formula  system  method  remark  mean ICOHP of the intact back bonds to Mg before the modification (surface O bonded to 1 H of the added atoms) [eV]  mean ICOHP of the intact back bonds to Mg after the modification (surface O bonded to 1 H of the added atoms) [eV]
initially bare MgO(100), after adsorbing 0.7 HF per nm²  1.41 nm² cell  r²SCAN+rVV10  from a provisional projection  -1.44  -0.98